First-principles data

At the r²SCAN level, Ta3MoMn8 (space group P3m1) shows a calculated VBM–CBM gap of 0.00 eV.